Computed values

hexagonal LuH3 by DFT (r2SCAN) -> interband onset 1.94 eV, sunlight absorbed by an opaque piece 75 %, daylight through a 10 nm film 68 %, width of hyperbolic range 0.00 eV, mean interband ε2 from 800 to 2500 nm 0.00
CsKBiO3 (#15) by DFT (r2SCAN) -> interband onset 0.92 eV, sunlight absorbed by an opaque piece 85 %, daylight through a 10 nm film 95 %, width of hyperbolic range 0.82 eV, mean interband ε2 from 800 to 2500 nm 0.60
Ca2Si (P63/mmc) by DFT (r2SCAN) -> interband onset 0.51 eV, sunlight absorbed by an opaque piece 55 %, daylight through a 10 nm film 19 %, width of hyperbolic range 0.00 eV, mean interband ε2 from 800 to 2500 nm 4.2
Th3Bi2N2 (#12) by r²SCAN+rVV10 -> interband onset 0.36 eV, sunlight absorbed by an opaque piece 58 %, daylight through a 10 nm film 30 %, width of hyperbolic range 0.00 eV, mean interband ε2 from 800 to 2500 nm 8.2
Sr4PdBi2Sb2 (C2/m) by r²SCAN+rVV10 -> interband onset 0.35 eV, sunlight absorbed by an opaque piece 52 %, daylight through a 10 nm film 29 %, width of hyperbolic range 0.00 eV, mean interband ε2 from 800 to 2500 nm 14
Sc2Po3 (#12) by r²SCAN+rVV10 -> interband onset 0.87 eV, sunlight absorbed by an opaque piece 58 %, daylight through a 10 nm film 32 %, width of hyperbolic range 0.00 eV, mean interband ε2 from 800 to 2500 nm 3.6
Si2Se (#63) by r²SCAN+rVV10 -> interband onset 1.55 eV, sunlight absorbed by an opaque piece 70 %, daylight through a 10 nm film 62 %, width of hyperbolic range 0.00 eV, mean interband ε2 from 800 to 2500 nm 0.28
Zr2CoCuGe2 (#156) by DFT (r2SCAN) -> interband onset 0.51 eV, sunlight absorbed by an opaque piece 48 %, daylight through a 10 nm film 17 %, width of hyperbolic range 0.00 eV, mean interband ε2 from 800 to 2500 nm 19
AgF (#11) by DFT (r2SCAN) -> interband onset 1.69 eV, sunlight absorbed by an opaque piece 85 %, daylight through a 10 nm film 80 %, width of hyperbolic range 0.00 eV, mean interband ε2 from 800 to 2500 nm 0.08
Hf2CoCuSn2 (#156) by DFT (r2SCAN) -> interband onset 0.47 eV, sunlight absorbed by an opaque piece 49 %, daylight through a 10 nm film 21 %, width of hyperbolic range 0.00 eV, mean interband ε2 from 800 to 2500 nm 20
ZrAl8C7 (#166) by DFT (r2SCAN) -> interband onset 1.33 eV, sunlight absorbed by an opaque piece 71 %, daylight through a 10 nm film 53 %, width of hyperbolic range 0.00 eV, mean interband ε2 from 800 to 2500 nm 0.73
Ba2AgSb2 (#12) by r²SCAN+rVV10 -> interband onset 0.87 eV, sunlight absorbed by an opaque piece 60 %, daylight through a 10 nm film 29 %, width of hyperbolic range 0.00 eV, mean interband ε2 from 800 to 2500 nm 3.1